crystal  system  method  remark  distance between the attacked Ga and the leaving O [angstrom]  distance of the molecule's fluorine atom from the attacked gallium atom [angstrom]  distance d(F–H) between the molecule's F and the H being transferred [angstrom]  d(O_leaving–H_transferred) [angstrom]
amorphous-phase InGaZnO<sub>4</sub>  reaction Ga-O + HF → Ga-F + H-O of one molecule with one Ga-O bond, at one 2 Å bond picked for a low transition state, with the attacked Ga bonded to 5 O, and the leaving O to 2 Ga and 2 In at angles of 93°, 100° and 121° to the bond, in the product  r²SCAN+rVV10  a learned potential made the glass; other bonds change too; the molecule splits at another bond first; the attacked bond doesn't fully break  2.37  2.18  1.70  0.99